Calculated properties

monoclinic Cd₂Pb₂BiAs₃ (cadmium lead bismuth arsenide) [C2, monoclinic] / MN15-L / calculated electronic band gap 0.00 eV
monoclinic MoP₄ (molybdenum phosphide) [C2/m, monoclinic] / HISS / calculated electronic band gap 0.00 eV
tetragonal Cd₂ZnS₂Te [I-4m2, tetragonal] / GW (G0W0 from r2SCAN) / calculated electronic band gap 1.60 eV
tetragonal ordered LiNaSe₀.₅Te₀.₅ [P4mm, tetragonal] / RS-DDH / calculated electronic band gap 2.57 eV
Mg2SeTe [I-42d], -1.5% biaxial strain in the (100) plane / evGW0@PBEsol / calculated electronic band gap 3.64 eV
Ti3Ru2Au [P4/mmm] / DFT (PBEsol) / calculated electronic band gap 0.00 eV
hexagonal Sr-Zn-Ag compound SrZnAg [P-6m2, hexagonal], on the lattice of SrAuAg / HSE06 hybrid DFT / calculated electronic band gap 0.00 eV
tetragonal Ba-Pt-Sn compound BaPtSn₃ [I4mm, tetragonal] / HSE12s / calculated electronic band gap 0.00 eV